Co [Fm-3m], Cd_Co by GGA-PBEsol -> local moment of the impurity atom 0.0 μB, defect-induced change in total magnetic moment -2.8 μB
amorphous In-Ga-O with In:Ga = 3:1, In atom (bonded to 5 O; to 6 O without the defect; 2.52 Å from the defect) at an O vacancy (charge +2; the missing O was bonded to 3 In and 1 Ga; nearest metals In at 2.2 Å, Ga at 2.2 Å, In at 2.3 Å, In at 2.5 Å and In at 3.3 Å) by r²SCAN (remark: not checked against measurements; a learned potential made the glass; the structure isn't a minimum in HSE06; without the cell's charged background, about 0.2 eV higher per unit of positive charge; with the core hole its sign may differ) -> initial-state In 1s core-level shift (CLS) from the mean In binding energy in the defect-free film -0.19 eV, initial-state contribution to the In 1s binding energy shift, referenced to the same atom with no defect present 0.60 eV
lone Ni adatom at a square-microfaceted A step on Pt(111) by transition-state theory on r2SCAN+rVV10 with PBEsol's prefactor (remark: this method missed its lab check on barriers; the slab's magnetism may be an artefact) -> hopping rate per path along the step edge, at its foot, at 25 °C 29 s⁻¹, hopping rate per path along the step edge, at its foot, at 100 °C 5600 s⁻¹, hopping rate per path along the step edge, at its foot, at 250 °C 2.3e+06 s⁻¹, hopping rate per path along the step edge, at its foot, at 400 °C 6.4e+07 s⁻¹
cubic CaF2, gallium hopping between interstitial positions, path: the lowest for long-range travel, charge +3 by r²SCAN (remark: depends on the cell's size; not checked against measurements) -> E_mig 1.79 eV, migration volume (positive if pressure raises the barrier) 14.7 Å^3, dE_m/dε for in-plane biaxial strain, (001) plane (ε > 0 in tension, min. over orientations) -174 meV/%, strain derivative of the migration barrier for biaxial strain in the (001) plane (tensile positive), maximum over orientations -65 meV/%, min. dE_m/dε over orientations (uniaxial stress ∥ [110], tensile ε > 0) -180 meV/%, maximum strain derivative of the migration barrier over orientations, uniaxial stress along [110] (tensile strain positive) 88 meV/%
reaction AlCl3* → AlCl2* + Cl* on Al/Sc-terminated Al3Sc(111) precovered with 2.5 (MeCp) per nm², slab area 2.03 × 10⁻¹⁴ cm² per cell by optB88-vdW//rev-vdW-DF2 (remark: the same calculation in rev-vdW-DF2 missed its lab check on clean surfaces' barriers; the saddle has no imaginary mode on a rigid slab; the surface itself rearranges; the layer rearranges into a higher form than its reference, and a lower one may exist; may include a further rebuilding of the surface; the clean surface's cell may differ in width) -> ΔETS relative to the clean surface (gas-phase reference for both) 0.33 eV
monoclinic ZrO2 [P2_1/c], Ga_Zr, spin state with total moment 2 μB for defect charge +1 and 1 μB for defect charge 0, metastable form of the defect at charge +1 by HSE (remark: the same atoms are lower as another defect; the host also self-traps holes; such energies were too low in their lab check) -> optical ionization energy (vertical) for hole detrapping from charge +1 1.64 eV
amorphous In-Ga oxide (In:Ga = 1:2), Ga atom (bonded to 4 O; 2.88 Å from the defect) at an O vacancy holding one H (charge -1; as H on metal; the missing O was bonded to 3 Ga; nearest metals Ga at 1.6 Å, In at 2.2 Å, Ga at 2.3 Å, Ga at 2.9 Å and Ga at 3.4 Å) by r²SCAN (remark: not checked against measurements; a learned potential made the glass; metals trap two of the electrons, and in HSE06 such forms are almost never as stable as charge +1; without the cell's charged background, about 0.2 eV higher per unit of positive charge; with the core hole its sign may differ) -> initial-state Ga 1s core-level shift (CLS) from the mean Ga binding energy in the defect-free film 0.00 eV, initial-state contribution to the Ga 1s binding energy shift, referenced to the same atom with no defect present -0.01 eV
Ni, diffusion of nickel-site titanium via nickel vacancies, path: the lowest for long-range travel by RPBE -> E_mig 1.04 eV